## La4Bi3 in I-43d
PBE results
lattice parameter along the a axis: 9.886 Å

## (1 1 1)-oriented L12 Fe3Pt surface in Pm-3m, 6.5 Å film
PBE results
mean nearest-neighbour distance: 2.630 Å
height difference between the highest and lowest nuclei in the film: 4.352 Å
closest atom–atom distance: 2.615 Å

## monoclinic Cs1 S2 Sb1 in P21/c, Cl incorporated on the S sublattice (6-fold site), 6.25% Cl
PBE results
total spin moment m_s of the cell: 1.003 μB
highest spin magnetic moment among all atomic sites: 0.278 μB

## (10-10)-oriented trigonal Ge3 Sn1 surface in P-3m1, 7.2 Å film, hydrogen-capped
r²SCAN results
z_max − z_min of the non-H nuclei in the slab: 6.050 Å
minimum interatomic distance excluding H atoms: 2.444 Å

## (3 1 1)-oriented diamond cubic Si surface, 9.8 Å film, hydrogen-capped
rSCAN results
calculated band gap E_g: 1.5 eV
measured: bulk Si (diamond, Fd-3m): band gap 1.17 eV

## WTaO4 in P-421m, F substituting for O (next to 2 Ta and 1 W), 1 in 16
PBE results
electronic density of states near the Fermi level (within about 0.4 eV): 0.341 states/eV per atom

## monoclinic S3 Se1 Sn2 in Cm, atomically thin sheet, 1 layer
LDA results
remark: doubtful
E_vac − E_CBM: 5.6 eV

## (1 0 0)-oriented orthorhombic Co1 Pt1 Si2 surface in Pmn21, 8.6 Å film
PBEsol results
surface energy σ: 2.2 J/m²

## orthorhombic Mo1 S4 W1 in Pmma
PBE+D3(BJ) results
lattice parameter along the a axis: 12.10 Å
b: 3.152 Å
unit-cell edge length c: 5.459 Å
volumetric mass density: 6.509 g/cc
mean nearest-neighbour distance: 2.401 Å
mean layer spacing: 6.050 Å

## trigonal Al1 Li1 S2 in P3m1, Sn incorporated on the Al sublattice, 1 in 9
PBE+D3(BJ) results
remark: doubtful: the moment doesn't fit the electron count, so bands are partly filled on this k-mesh
total spin moment m_s of the cell: 0.750 μB
highest spin magnetic moment among all atomic sites: 0.243 μB

## (1 0 0)-oriented orthorhombic Cl1 Cs1 O3 surface in Pmn21, 13.1 Å film
PBE results
mean nearest-neighbour distance: 1.845 Å
height difference between the highest and lowest nuclei in the film: 11.89 Å
closest atom–atom distance: 1.506 Å

## VSeTe in P-3m1, sheet, 3 layers
r²SCAN results
magnetic moment per atom: 0.3 μB per atom